compound; space group; functional; result
La4Zn5Ge6; Cmc21, orthorhombic; r²SCAN; "d_NN(Zn–Ge) 2.50 Å; closest Ge–Ge contact distance 2.53 Å; d_NN(La–Ge) 3.01 Å"
Li2CdI4; I-4; r2SCAN+rVV10; "electric field gradient V_zz at Cd -0.49 ×10²¹ V/m²; quadrupole asymmetry parameter for cadmium 0.00; electric field gradient V_zz at I 29.8 ×10²¹ V/m²; quadrupole asymmetry parameter for iodine 0.46; size of the I NMR quadrupolar coupling C_Q 496 MHz; highest zero-field quadrupole resonance frequency of the I nuclei 143 MHz"
CaYZnAl; P4mm, tetragonal; r²SCAN; "μ_0M 0.015 T; P(E_F) -3 %"
KZn4AsP2; R-3m, rhombohedral; r²SCAN; "m_e* in the ab plane 0.23 m_0; effective electron mass in the c direction 1.4 m_0"
Rb3Pa2UAs6; C2/m, monoclinic; HSE06; computed lowest direct bandgap 1.43 eV
Sr2NiAuSn4; Amm2; r²SCAN; "Sn 5p orbital occupancy per atom 3.1; normalized first moment of the occupied Sn 5p projected density of states about E_F -2.74 eV"
NiSbO2Cl; P21/m, monoclinic; r2SCAN+U+rVV10; "in-plane m_e* 12 m_0; density of states effective mass for electrons 9.9 m_0; 300 K effective density of conduction-band states N_C 7.9e+20 per cm³; energy difference from the first conduction band to the next with the same spin 0.01 eV; m_h* 1.1 m_0; intralayer hole effective mass 0.75 m_0"
CeNi2B2C; I4/mmm, tetragonal; r²SCAN; "Ce 5d partial density of states at the Fermi level per eV per Ce atom 0.59; Ce 4f partial density of states at the Fermi level per eV per Ce atom 1.43; Ni 3d partial density of states at the Fermi level per eV per Ni atom 0.61; B 2p partial density of states at the Fermi level per eV per B atom 0.23; C 2p partial density of states at the Fermi level per eV per C atom 0.086"
C3H5N4NaO6; P21/c, monoclinic; HSE06; computed E_gap 4.64 eV
CsRb2CrF6; P-1, triclinic; r2SCAN+U; CBM effective mass 7.20 m_0
La2AuGe3; C2/m; r²SCAN; "Re(ε) at 633 nm 4.2; imaginary part of the dielectric constant at a wavelength of 633 nm 20"
YAlSi; Cmcm, orthorhombic; r²SCAN; "plasma frequency 4.30 eV; rms band velocity at the Fermi level 7.04 ×10⁵ m/s; ρ_0λ product 19.6 ×10⁻¹⁶ Ω m²; ω_p,min 3.15 eV; highest plasma frequency ω_p in any direction 5.06 eV; product of bulk resistivity and mean free path (ρ_0λ) along the optimal axis 13.4 ×10⁻¹⁶ Ω m²"